First-principles data

Compound & Symmetry & System & Method & Remark & Defect formation enthalpy ΔH$_f$ [eV] \\
\hline
rhombohedral SrLaPSe & R3m, no. 160 & neutral P vacancy, 28-atom cell, from the pure elements & PBEsol & doubtful & 3.12 \\
orthorhombic indium gallium aluminum phosphide InGa$_3$Al$_2$P$_6$ & C222, no. 21 & neutral native Ga interstitial, 24-atom cell, from the pure elements & r2SCAN+D3(BJ) & - & 4.10 \\
hexagonal barium copper arsenide BaCuAs & P6$_3$/mmc, no. 194 & neutral As-on-Cu antisite, 24-atom cell, from the pure elements & SG4 & doubtful: it includes the strain energy of another functional's geometry & -0.23 \\
trigonal KGeVCl$_6$ & P312, no. 149 & neutral native Cl interstitial, 27-atom cell, from the pure elements & PBEsol & - & -0.50 \\
monoclinic Tl$_2$BiAsTe$_4$ & P2/m, no. 10 & neutral Tl vacancy (site 1 of 2), 32-atom cell, from the pure elements & PBEsol & doubtful: the cell's symmetry or starting geometry may have kept it from a lower structure & 0.80 \\
orthorhombic ordered Mg$_{0.375}$Cd$_{0.5}$Zn$_{0.125}$O & Pmm2, no. 25 & neutral Cd vacancy (site 2 of 3), 32-atom cell, from the pure elements & r2SCAN & - & 3.89 \\
trigonal Mg$_3$Y$_3$Cu$_2$Ga intermetallic & P31m, no. 157 & neutral Ga-on-Y antisite, 27-atom cell, from the pure elements & HSE06 & doubtful: it includes the strain energy of another functional's geometry & 1.00 \\
rhombohedral Ti$_7$Al$_6$ intermetallic & R$\bar{3}$m, no. 166 & neutral Ti-on-Al antisite, 52-atom cell, Al-rich & SevenNet-0 (machine-learned potential) & - & 1.24 \\
monoclinic Rb$_4$AuICl$_2$ & P2/m, no. 10 & neutral Au vacancy, 32-atom cell, from the pure elements & HSE06 & doubtful: it includes the strain energy of another functional's geometry & 0.73 \\
orthorhombic In$_2$BPAs$_2$ & Imm2, no. 44 & neutral B vacancy, 30-atom cell, from the pure elements & LDA & - & -0.85 \\
CsLaTe2 & P63/mmc & neutral Te interstitial, 32-atom cell, from the pure elements & PBEsol & - & 1.03 \\
orthorhombic WMoRu$_5$Co intermetallic & Amm2, no. 38 & neutral W-on-Mo antisite, 32-atom cell, from the pure elements & HSE06 & doubtful: it includes the strain energy of another functional's geometry & -0.11 \\
CdSn4Se5 & I4 & neutral Cd-on-Se antisite (next to 2 Cd and 4 Sn), 30-atom cell, from the pure elements & rev-vdW-DF2 & doubtful: it includes the strain energy of another functional's geometry & 1.91 \\
tetragonal vanadium tungsten oxide VW$_4$O$_{12}$ & I4/mmm, no. 139 & neutral B at an interstitial site, 34-atom cell, from the pure elements & PBEsol & - & 5.51 \\
trigonal barium platinum bismuth oxide BaPtBiO$_6$ & P312, no. 149 & neutral native Bi interstitial, 27-atom cell, from the pure elements & r2SCAN+D3(BJ)-ATM & - & -3.27 \\
cubic LaAg$_5$ intermetallic & F$\bar{4}$3m, no. 216 & neutral Ag-on-La antisite, 24-atom cell, La-rich & r2SCAN+D4 & - & 2.48 \\
monoclinic Pt$_3$Pd$_4$Au intermetallic & C2/m, no. 12 & neutral Au-on-Pd antisite (next to 3 Au, 4 Pd and 5 Pt), 32-atom cell, from the pure elements & HSE06 & doubtful: it includes the strain energy of another functional's geometry & 0.05 \\
tetragonal Cu$_2$HgSiSe$_4$ & I$\bar{4}$2m, no. 121 & neutral Hg vacancy, 32-atom cell, from the pure elements & PBEsol & - & 0.90 \\
trigonal ordered Mg$_{0.25}$Cd$_{0.25}$Hg$_{0.5}$Se & P3m1, no. 156 & neutral Mg vacancy, 32-atom cell, from the pure elements & PBEsol & - & 4.47 \\
monoclinic potassium manganese sulfide K$_2$Mn$_3$S$_4$ & P2/c, no. 13 & neutral S vacancy (site 2 of 2), 36-atom cell, from the pure elements & r2SCAN+rVV10 & not the ground state & 3.90 \\
tetragonal Zr$_4$Zn$_3$Al intermetallic & P4/mmm, no. 123 & neutral Al-on-Zn antisite (site 1 of 2), 32-atom cell, from the pure elements & PET-OMAD-S (machine-learned potential) & - & -0.30 \\
hexagonal tin cobalt germanide SnCo$_3$Ge$_2$ & P6/mmm, no. 191 & neutral Co-on-Sn antisite, 36-atom cell, from the pure elements & optB86b-vdW & doubtful: it includes the strain energy of another functional's geometry & 2.22 \\
cubic NbIr$_7$ intermetallic & Fm$\bar{3}$m, no. 225 & neutral Ir vacancy (next to 10 Ir and 2 Nb), 32-atom cell, Nb-rich & r2SCAN+SOC & doubtful: it includes the strain energy of another functional's geometry & 1.84 \\
trigonal vanadium tungsten nitride VWN$_2$ & P3m1, no. 156 & neutral W vacancy (site 1 of 3), 48-atom cell, from the pure elements & r2SCAN & - & 0.78 \\